trirutile WCr₂O₆(100) surface, 4.6 Å film
functional: DFT (PBEsol)
remark: not the ground state
net magnetization: 0.7 μ_B/atom

GaPt₃Fe in C2/c
functional: HISS
net magnetization: 0.9 μ_B/atom

NbMoS3Se in Cm
functional: r2SCAN+D3(BJ)
net magnetization: 0.1 μ_B/atom

Fe2Si in P-3m1
functional: PBEsol+SOC
net magnetization: 0.7 μ_B/atom

Ti₂CrTe₄ in C2/m
functional: DFT (r2SCAN)
net magnetization: 0.6 μ_B/atom

PtNi6Zn2 in C2/m, (100) surface, 15.1 Å film
functional: HISS
net magnetization: 0.6 μ_B/atom

NiPt₂Co in R-3m
functional: vdW-DF-cx
net magnetization: 0.8 μ_B/atom

Al₂FeMn(100) surface in I-4m2, 7.2 Å film
functional: DFT (LDA)
net magnetization: 1.2 μ_B/atom

MnAl₃Zn₂S₈ in R-3m
functional: BLYP
net magnetization: 0.3 μ_B/atom

GaMn₄C₂As(11-20) surface in P-6m2, 5.8 Å film
functional: hybrid DFT (HSE06)
net magnetization: 1.5 μ_B/atom

Fe7GaAl4 in P-3m1
functional: DFT (PBEsol)
net magnetization: 1.0 μ_B/atom

CrCdTlCl₆(11-20) surface in P312, 6.5 Å film
functional: optB88-vdW
net magnetization: 0.3 μ_B/atom